DFT results

the trigonal CaTlSbCl6 (11-20) surface (P312, No. 149) (7.0 Å thick film) was studied in HSE06, where its ionization potential (IP) equals 7.44 eV.
The (010) surface of CdZn2S3 (Cc) (11.7 Å film) was studied in HSE06, where its ionization potential (IP) equals 6.62 eV.